According to r²SCAN+SOC, In2HfF6 [P-3m1, No. 164] has a valence spin splitting of 0.00 meV, a valence spin splitting coefficient α of 0.00 eV Å, a conduction spin splitting of 0.00 meV and a conduction spin splitting coefficient α of 0.00 eV Å.